DFT results

Formula  Space group  Case  Theory  Remark  Distance from Sr to Ge (the 2 nearest Ge among the neighbors of Sr and of its starting site) [Å]  Distance from Sr to Ge (the 3rd to 4th nearest Ge among the neighbors of Sr and of its starting site) [Å]
zincblende Ge<sub>0.5</sub>Si<sub>0.5</sub>  F-43m  strontium replacing silicon (Sr<sub>Si</sub>), ordered model, neutral, Sr relaxed off the site, like an interstitial beside a vacancy  HSE06 hybrid DFT  rough, as its electronic state depends on the k-points  2.90  2.98